r2SCAN + Landauer transport gives the (32-51) twin boundary in hcp Zr (remark: this method missed its lab check) a resistance-area product of 2.14 fΩ m², an electron reflection coefficient R (mean) of 51.1 % and a ballistic Landauer conductance per unit area of 0.2387 ×10¹⁵ S/m². rev-vdW-DF2 gives subsurface P interstitial in Si-terminated h-MoSi2(10-11) (1.4 P atoms/nm², most stable site up to 2.15 Å deep) (remark: this method missed its lab check on pure metals; a host atom moved far off its site; metastable, as a structure with a displaced host atom lies over 1 eV lower) an incorporation energy of P with μ_P = E(PH3) − 3/2 E(H2) (gas-phase molecules, negative when exothermic) of 2.38 eV and a relative energy vs. surface P of 3.76 eV. r²SCAN gives an O atom (bonded to 3 In and 1 Ga; 3.09 Å from the defect) at interstitial H (charge +1; as a hydroxyl; nearest metals Ga at 2.4 Å, In at 2.6 Å, In at 2.7 Å, In at 2.8 Å and In at 3.1 Å) in amorphous In-Ga oxide (In:Ga = 3:1) (remark: not checked against measurements; a learned potential made the glass; without the cell's charged background, about 0.2 eV higher per unit of positive charge; with the core hole its sign may differ) an initial-state chemical shift of the O 1s binding energy from its mean in the defect-free film of -0.54 eV and an initial-state chemical shift of the O 1s XPS binding energy from the same atom's defect-free value of 0.05 eV. HSE06 ΔSCF on r2SCAN+rVV10 geometries predicts that a surface Hf atom (bonded to 5 O and N, and to F of the adsorbate; 1.1 Å below the adsorbate-free surface's top heavy atom; Hf-O 2.02 to 2.31 Å, Hf-N 2.23 Å, Hf-adsorbate F 2.01 Å) beside reacted ClF3 (split into ClF (with no bond to the surface) and 2 × F (on Hf)) on aminated m-HfO2(001) with 3.8 bridging NH2/nm² and 3.8 bridging OH/nm² (coverage 0.95 per nm²) (remark: its lab check passed, but had no case like this; the surface is metastable, as it has a lower form; other products may be lower; less sure for a transition metal in a compound) has a Hf 4f7/2 core-level shift with respect to the substrate line of -0.12 eV. r²SCAN predicts that the Ga_{Zn}–O_{i} pair in monoclinic GaInO4Zn in P2/m (with its cations ordered, net spin 0 μB at charge +1 and 1 μB at charge 0, in a metastable form at charge +1) (remark: one charge is never the lowest (negative U); the pair isn't bound at some charges; one vibration describes it poorly; from an extrapolated curve; such values missed their lab check) has a Huang–Rhys factor on the q = +1 potential energy surface, starting from the q = 0 structure of 48 and a Huang–Rhys factor on the q = 0 potential energy surface, starting from the q = +1 structure of 100. r²SCAN gives a Si dangling bond (backed by two Si and one O) with Sb in place of the Si near the interface of HfO2/SiO2 on Si(001) (0.5 Å into the Si from interface 4, the lower (001) face of Si against SiO2) (remark: one site in one model; shallow levels aren't counted) a charge state stable for all Fermi levels in the Si band gap of 0.00 e. LAK on r2SCAN geometries predicts that a Ga atom (bonded to 4 O; 3.75 Å from the defect) at an O vacancy (charge +2; the missing O was bonded to 4 Zn; nearest metals Zn at 2.3 Å, Zn at 2.5 Å, Zn at 2.7 Å, Zn at 2.7 Å and Ga at 3.3 Å) in amorphous gallium zinc oxide with an atomic Ga:Zn ratio of 1:1 (remark: such values missed their lab check; a learned potential made the glass) has a ⁷¹Ga QCC (C_Q) of 20.7 MHz. rev-vdW-DF2 gives SiH3CH3 adsorbate on RuSi(110) in the CsCl structure, terminated by both Ru and Si, carrying 13.4 preadsorbed O per nm² (0.97 nm² cell) (remark: this method missed its lab check on clean surfaces; the surface itself rearranges; the layer rearranges into a lower form than its reference; it may split as it lands; may include a further rebuilding of the surface) an adsorbate binding energy (negative = attractive) of -0.29 eV.